LDA predicts that platinum on the cadmium site in sphalerite-type cadmium selenide (substitution level 1/16) (remark: doubtful: it includes the strain energy of another functional's geometry) has a substitution energy of 2.43 eV. HSE gives lanthanum on the lutetium site in zircon lutetium orthovanadate (substitution level 1/6) a substitution energy of 0.18 eV. SOGGA gives chlorine on the bromine site in InSb<sub>2</sub>O<sub>4</sub>Br (space group P4/mmm) (substitution level 1/4) (remark: doubtful: it includes the strain energy of another functional's geometry) a substitution energy of -0.19 eV. HSE predicts that cobalt on the gallium site (6-fold site) in a sheet of gallium(III) sulfide (substitution level 1/16) has a substitution energy of 0.55 eV.